| compound | space group | case | method | remark | result |
|---|---|---|---|---|---|
| intermetallic SrAg3Ga9 | P-1 | V_Ga (q = 0) (5-fold site), cell size N_atoms = 26 | GGA-PBEsol | doubtful: the result may have an error that comes from the set-up or the analysis | average outward breathing displacement of the defect's nearest neighbours -0.050 Å |
| intermetallic CaRuPd2Ga4 | R-3m | - | LDA | - | density of states within about 0.4 eV of the Fermi energy 0.415 states/eV per atom |